Computed values

In3Al4P3As4 (R3m), +1.6% uniaxial strain along [0001], other dimensions held by r2SCAN => strain-induced change in total energy 2.730 meV atom⁻¹, uniaxial stress σ (positive in tension) 2.249 GPa
Ti2SrBaO6 (R3m), under biaxial strain of -0.8% in the (0001) plane by MACE-MPA-0 (machine-learned potential) => strain-induced change in total energy 1.687 meV atom⁻¹, average in-plane stress (σ_xx + σ_yy)/2 (tensile > 0) -2.650 GPa
Hg6S2SeTe3 (Cm), +1% biaxial strain in the (001) plane by Stillinger-Weber (force field) => strain-induced change in total energy 1.212 meV atom⁻¹, average in-plane stress (σ_xx + σ_yy)/2 (tensile > 0) 0.654 GPa
MoW2Si6 (C222), under biaxial strain of -1.2% in the (100) plane by PET-OMAD-S (machine-learned potential) => strain-induced change in total energy 5.403 meV atom⁻¹, average in-plane stress (σ_xx + σ_yy)/2 (tensile > 0) -5.713 GPa
SnSc2La2Si (I4mm), under biaxial strain of -0.5% in the (001) plane by MACE-MPA-0 (machine-learned potential) => strain-induced change in total energy 0.444 meV atom⁻¹, average in-plane stress (σ_xx + σ_yy)/2 (tensile > 0) -0.533 GPa
CdCl2 (R-3m), (0001) plane strained biaxially by +2%, remaining dimensions unchanged by PBE+D3 => strain-induced change in total energy 4.871 meV atom⁻¹, average in-plane stress (σ_xx + σ_yy)/2 (tensile > 0) 1.475 GPa
AlFe2V (Fm-3m), -1.5% uniaxial strain parallel to [001] by PBEsol => strain-induced change in total energy 3.103 meV atom⁻¹, uniaxial stress σ (positive in tension) -5.972 GPa
CoCaSi2O6 pyroxene, -1% uniaxial strain parallel to [010] by rigid-ion Morse (force field) => strain-induced change in total energy 0.461 meV atom⁻¹, uniaxial stress σ (positive in tension) -1.317 GPa